Simulation summary

AM05+U predicts that Pt substituting for Ti in TiRuO3 in P21/m (1 in 8) has a net spin moment of the cell of 0.007 μB and a largest spin moment on one atom of 0.031 μB.